Simulation summary

Fe3GaTl2 [P4/mmm] by DFT (LDA) → G_VRH 35.02 GPa, Hill-averaged Young's modulus 95.09 GPa, elastic stiffness coefficient c11 138.8 GPa, elastic stiffness coefficient c12 106.0 GPa, elastic stiffness coefficient c13 92.08 GPa, elastic stiffness coefficient c33 145.7 GPa
Sc2 Zn1 [I4/mmm, No. 139] by PET-OMat-S (machine-learned potential) → G_VRH 33.44 GPa, Hill-averaged Young's modulus 84.82 GPa, elastic stiffness coefficient c11 92.19 GPa, elastic stiffness coefficient c12 42.62 GPa, elastic stiffness coefficient c13 48.87 GPa, elastic stiffness coefficient c33 83.83 GPa
Na2 S2 Sr1 [P-3m1, No. 164] by DFT-PBEsol → G_VRH 23.57 GPa, Hill-averaged Young's modulus 58.93 GPa, elastic stiffness coefficient c11 70.80 GPa, elastic stiffness coefficient c12 25.26 GPa, elastic stiffness coefficient c13 25.61 GPa
Co4 Pd4 Pt1 Ru4 [I4/m, No. 87] by PET-OMat-S (machine-learned potential) → G_VRH 92.87 GPa, Hill-averaged Young's modulus 238.8 GPa, elastic stiffness coefficient c11 275.2 GPa, elastic stiffness coefficient c12 129.2 GPa, elastic stiffness coefficient c13 149.1 GPa, elastic stiffness coefficient c33 265.2 GPa
ordered Mg₀.₅Cd₀.₅S₀.₇₅Se₀.₂₅ [Pmm2, No. 25] by MACE-MPA-0 (machine-learned potential) → G_VRH 15.53 GPa, Hill-averaged Young's modulus 42.19 GPa, Voigt-Reuss-Hill Poisson ratio ν_VRH 0.359, longitudinal wave speed cL in a polycrystal 4.405 km s⁻¹, polycrystalline transverse sound velocity 2.068 km s⁻¹, θD from the mean sound velocity 235.0 K
Ag2 Pd5 Se1 [I4mm, No. 107] by PET-OMat-S (machine-learned potential) → G_VRH 24.13 GPa, Hill-averaged Young's modulus 67.53 GPa, elastic stiffness coefficient c11 116.2 GPa, elastic stiffness coefficient c12 105.5 GPa, elastic stiffness coefficient c13 96.32 GPa, elastic stiffness coefficient c33 196.7 GPa
Ti3N [P6322] by GFN1-xTB (tight binding) → G_VRH 68.14 GPa, Hill-averaged Young's modulus 182.1 GPa, elastic stiffness coefficient c11 271.4 GPa, elastic stiffness coefficient c12 145.2 GPa, elastic stiffness coefficient c13 137.1 GPa, elastic stiffness coefficient c33 287.1 GPa
Al2Se3S2 [Cm], on the lattice of Ga2Se3S2 by DFT-PBEsol → G_VRH 23.77 GPa, Hill-averaged Young's modulus 54.10 GPa, Voigt-Reuss-Hill Poisson ratio ν_VRH 0.138, longitudinal wave speed cL in a polycrystal 3.896 km s⁻¹, polycrystalline transverse sound velocity 2.525 km s⁻¹